Calculated properties

[DFT (PBEsol)] LiSrBi in Pnma, (100)-oriented surface, 8.1 Å film: E_vac − E_CBM = 3.3 eV
[r2SCAN meta-GGA] BaPdCuGa2 in P4/nmm, (110)-oriented surface, 10.9 Å film: mean nearest-neighbour distance = 2.656 Å, height difference between the highest and lowest nuclei in the film = 9.062 Å, shortest nearest-neighbor distance = 2.418 Å
[HSE06 hybrid DFT] Ta3C2 in R-3m, (11-20)-oriented surface, 9.4 Å film: WF = 3.5 eV
[sX-LDA] Mg9GaSn2 in P4/mmm, In_{Sn}, 1 in 8: density of states within about 0.4 eV of the Fermi energy = 0.356 states/eV per atom
[DFT (PBEsol)] Mg4Pt3 in R-3m, (0001)-oriented surface, 14.1 Å film: WF = 3.3 eV
[r2SCAN+D3(BJ)] BaH5O3Br in P4/nmm, F_{O} (1-fold site), 1 in 12: mean nearest-neighbor distance dNN of the dopant site = 1.667 Å, per-atom volume change ΔV/V0 = 7.732 %
[r2SCAN+SOC] Sr2CaGa2Ge2 in Immm, (010) surface, 6.9 Å film: WF = 3.4 eV
[DFT (PBEsol)] Ti5Ru4Rh in P4/mmm, (110) surface, 8.6 Å film: density of states within about 0.2 eV of the Fermi energy = 0.706 states/eV per atom
[r2SCAN+D4] MgCdTe2 in Pmc21, (110)-oriented surface, 7.9 Å film: ionisation energy = 5.8 eV
[MGGAC] SrRhGe3 in I4mm: theoretical band gap = 0.0 eV
[mBEEF] tetragonal PtS, B_{Pt}, 1 in 16 (remark: doubtful: it includes the strain energy of another functional's geometry): substitution energy E_sub = 3.2 eV
[HSE06 hybrid DFT] Cu2TeSe3 in Cc: formation energy from the elements = -0.1 eV per atom
[r2SCAN meta-GGA] Mo4Ge3Si5 in P4mm, V_{Si} (q = 0) (site 2 of 5), 48-atom cell: density of states within about 0.4 eV of the Fermi energy = 0.268 states/eV per atom
[optB88-vdW] Heusler ScPd2Sn in Fm-3m, (110) surface, 9.2 Å film: WF = 4.0 eV
[HSE06 hybrid DFT] Cu2CdGeS3Te in Cm, (010) surface, 15.8 Å film: E_surf = 0.4 J/m2
[DFT (PBEsol)] NbPdGe in Pnma: average volume per atom = 16 Å^3/atom
[HISS+SOC] Ta4CoSi in I422: theoretical band gap = 0.0 eV
[DFT-LDA] Hf3PtS8, V_{Hf} (q = 0) (site 1 of 2) in a sheet, 36-atom cell (remark: doubtful: the moment doesn't fit the electron count, so bands are partly filled on this k-mesh): net spin magnetisation per cell = 2.753 Bohr magnetons, largest local spin magnetic moment μ_spin = 0.392 Bohr magnetons
[DFT-LDA] Sr2CN2ClBr in Cm, S_{Cl}, 1 in 6: net spin magnetisation per cell = 0.999 Bohr magnetons, largest local spin magnetic moment μ_spin = 0.419 Bohr magnetons
[r2SCAN meta-GGA] SrYAgSTe2 in Cmcm: formation energy from the elements = -1.6 eV per atom
[r2SCAN meta-GGA] LiBa2PtO6 in Fm-3m, V_{Li} (q = 0), 40-atom cell: density of states within about 0.4 eV of the Fermi energy = 0.739 states/eV per atom
[r2SCAN+SOC] ScV4Al8 in I4/mmm, Zn substituting for Al (10-fold site), 1 in 16: density of states within about 0.4 eV of the Fermi energy = 0.644 states/eV per atom
[DFT (PBEsol)] In6Al3GaP10 in Pm: harmonic mean of the directional hole effective masses = 0.213 m₀, E_mix (ref. In3Al2P5 and In3Ga2P5, both R3m) = 0.312 meV/atom
[SevenNet-0 (machine-learned potential)] K2PbO2 in P-1, N_{O} (site 1 of 4), 1 in 16: substitution energy E_sub = 4.9 eV
[r2SCAN+D3(BJ)] Bi4Te3S3 in Pmn21: harmonic mean of the directional hole effective masses = 0.776 m₀, E_mix (ref. Bi2S3 and Bi2Te3, both Pnma) = 55.34 meV/atom
[BEEF-vdW] Ti2FePt2CuAl2 in P-4m2, Ni_{Cu}, 1 in 4 (remark: doubtful: it includes the strain energy of another functional's geometry): substitution energy E_sub = -0.5 eV
[r2SCAN meta-GGA] Ti3WIr2 in P4/mmm, (101) surface, 8.8 Å film: mean nearest-neighbour distance = 2.579 Å, height difference between the highest and lowest nuclei in the film = 7.590 Å, shortest nearest-neighbor distance = 2.476 Å
[HSE06 hybrid DFT] CdZn5S6 in R3, neutral Li interstitial, 24-atom cell, from the pure elements (remark: doubtful: it includes the strain energy of another functional's geometry): defect formation enthalpy ΔHf = 1.3 eV
[r2SCAN meta-GGA] HfMo2N3 in P6322, neutral O interstitial, 36-atom cell, from the pure elements: defect formation enthalpy ΔHf = 2.2 eV
[SCAN] BeZnS2 in Pmn21, (010)-oriented surface, 14.5 Å film (remark: doubtful: it includes the strain energy of another functional's geometry): E_surf = 0.6 J/m2
[r2SCAN meta-GGA] Ti7Ni6 in R-3m, (10-11)-oriented surface, 4.1 Å film: density of states within about 0.2 eV of the Fermi energy = 1.439 states/eV per atom
[rVV10] Be2Cl3I in Cm, Ga_{Be}, 1 in 12: substitution energy E_sub = 2.0 eV